Computed values

Compound  Symmetry  Method  Result
CuPbAg<sub>2</sub>F<sub>8</sub>  P-1, No. 2  r²SCAN  electron effective mass at 17° from [1−10] 1.3 m_e; electron effective mass at 14° from [11−1] 2.2 m_e; electron effective mass at 3° from [101] 49 m_e
YbCs<sub>2</sub>Br<sub>2</sub>F<sub>2</sub>  I4/mmm, No. 139  r2SCAN+rVV10  conduction-band effective mass parallel to the ab plane 0.41 m_e; electron effective mass along the c axis 0.31 m_e
SrLaO2At  P21/m  r2SCAN+rVV10  electron effective mass along the c axis 0.27 m_e; electron effective mass along b 0.28 m_e; m<sub>e</sub>* (⊥ bc) 0.52 m_e
BiBa<sub>2</sub>Li<sub>2</sub>P  P-6m2, No. 187  r2SCAN+rVV10  conduction-band effective mass parallel to the ab plane 0.34 m_e; electron effective mass along the c axis 0.80 m_e
GaZn<sub>2</sub>AgS<sub>4</sub>  I-42m, No. 121  r²SCAN  conduction-band effective mass parallel to the ab plane 0.20 m_e; electron effective mass along the c axis 0.20 m_e
Hf<sub>2</sub>CaTeO<sub>8</sub>  Cmmm, No. 65  r²SCAN  electron effective mass along a 0.40 m_e; electron effective mass along b 0.66 m_e; electron effective mass along the c axis 10 m_e
PaCsN<sub>2</sub>  R-3m, No. 166  r²SCAN  conduction-band effective mass parallel to the ab plane 0.46 m_e; electron effective mass along the c axis 1.4 m_e
CrAg<sub>2</sub>F<sub>5</sub>  Immm, No. 71  r2SCAN+U  electron effective mass along b 0.57 m_e; electron effective mass along a 0.61 m_e; electron effective mass along the c axis 0.75 m_e
AlS  R-3m, No. 166  r2SCAN+rVV10  conduction-band effective mass parallel to the ab plane 0.50 m_e; electron effective mass along the c axis 0.45 m_e
MoW<sub>2</sub>Se<sub>6</sub>  P3m1, No. 156  r2SCAN+rVV10  conduction-band effective mass parallel to the ab plane 0.62 m_e; electron effective mass along the c axis 1.1 m_e
In<sub>5</sub>CsBr<sub>6</sub>  C2/m, No. 12  r2SCAN+rVV10  electron effective mass at 11° from [10−1] 0.28 m_e; electron effective mass at 10° from [101] 0.49 m_e; electron effective mass along b 0.70 m_e
MgYbRb<sub>2</sub>Sb<sub>2</sub>  P-4m2, No. 115  r2SCAN+rVV10  conduction-band effective mass parallel to the ab plane 0.32 m_e; electron effective mass along the c axis 0.46 m_e
Pt<sub>3</sub>CuNa<sub>4</sub>O<sub>8</sub>  C2/m, No. 12  r²SCAN  electron effective mass at 27° from [101] 22 m_e; electron effective mass along b 46 m_e
PdCs<sub>3</sub>F<sub>6</sub>  P4/mnc, No. 128  r²SCAN  conduction-band effective mass parallel to the ab plane 2.5 m_e
α-ZnCl<sub>2</sub>  -  r2SCAN+rVV10  conduction-band effective mass parallel to the ab plane 0.44 m_e; electron effective mass along the c axis 0.44 m_e
cuspidine (Ca<sub>4</sub>Si<sub>2</sub>O<sub>7</sub>F<sub>2</sub>)  -  r²SCAN  electron eff. mass (6° off the (100) normal) 0.52 m_e; conduction-band effective mass at 6° from the c axis 0.54 m_e; electron effective mass along b 0.57 m_e